SnPS₃ [R3̄, rhombohedral], two-dimensional crystal, 1-layer-thick film / r2SCAN+rVV10 / calculated VBM–CBM gap 1.91 eV
(001)-oriented MgGaAs surface [C2, monoclinic], 15.0 Å thick film / HISS+SOC (remark: doubtful: the cells may differ in a second way, such as a distortion that only some of them made, so their differences needn't come from the stated change) / calculated VBM–CBM gap 0.00 eV